Simulation summary

compound & case & method & remark & result \\
\hline
non-crystalline In-Zn oxide of metal composition In:Zn = 1:3 & H atom (neighbours Zn at 1.74 Å (which has 4 O), Zn at 1.76 Å (4 O); nearest O at 2.41 and 2.43 Å) with the most spin in its sphere at interstitial H (charge 0; as H on metal; nearest metals Zn at 1.7 Å, Zn at 1.8 Å, Zn at 2.5 Å, Zn at 2.8 Å and Zn at 2.8 Å) & HSE06 on r2SCAN geometries & a learned potential made the glass; the structure isn't a minimum in HSE06; this form is never the stable one in HSE06 & net s spin on the atom (in its PAW sphere) 0.223 electrons \\
non-crystalline Ga-Zn oxide of metal composition Ga:Zn = 1:5 & O atom (neighbours Ga at 1.87 Å (which has 4 O), Zn at 1.95 Å (4 O), Zn at 1.97 Å (3 O); 2.95 Å from the defect) at an O vacancy (charge +1; the missing O was bonded to 1 Ga and 2 Zn; nearest metals Zn at 1.5 Å, Zn at 1.8 Å, Ga at 2.9 Å, Zn at 3.0 Å and Zn at 3.5 Å) & HSE06 on r2SCAN geometries & a learned potential made the glass; it may ionize in a larger cell; this form is never the stable one in HSE06 & net s spin on the atom (in its PAW sphere) 0.018 electrons; net p spin on the atom (in its PAW sphere) 0.048 electrons \\
non-crystalline Ga-Zn oxide of metal composition Ga:Zn = 5:1 & Ga atom (neighbours O at 1.81, 1.84 and 1.85 Å; H at 1.59 Å; nearest metal Ga at 3.06 Å; 1.59 Å from the defect) at an O vacancy holding one H (charge 0; as H on metal; the missing O was bonded to 3 Ga and 1 Zn; nearest metals Ga at 1.6 Å, Ga at 1.9 Å, Ga at 2.3 Å, Zn at 2.7 Å and Ga at 3.4 Å) & LAK on r2SCAN geometries & a learned potential made the glass; this form is never the stable one in HSE06 & net s spin on the atom (in its PAW sphere) 0.026 electrons; net p spin on the atom (in its PAW sphere) 0.033 electrons; net d spin on the atom (in its PAW sphere) 0.004 electrons \\
non-crystalline InGaZnO$_4$ formed by cooling at 270 kelvin per picosecond & H atom (neighbours Ga at 1.63 Å (which has 3 O), Zn at 2.02 Å (4 O), In at 2.19 Å (5 O); nearest O at 2.54 and 2.63 Å) at an O vacancy holding one H (charge 0; as H on metal; the missing O was bonded to 2 In, 1 Ga and 1 Zn; nearest metals Ga at 1.8 Å, Zn at 1.8 Å, In at 2.3 Å, In at 3.5 Å and In at 3.6 Å) & LAK on r2SCAN geometries & a learned potential made the glass; this form is never the stable one in HSE06 & net s spin on the atom (in its PAW sphere) 0.002 electrons \\